DFT results

With PBE+U, we obtain for Be3 F9 Ni1 Tl1 (P-6c2) a lattice constant a of 6.752 Å and a unit-cell parameter c of 9.741 Å.